Computed values

Formula  Symmetry  Functional  Calculated band-gap energy [eV]
orthorhombic intermetallic CuIn₃Bi₃  Fmm2, orthorhombic  r²SCAN  0.0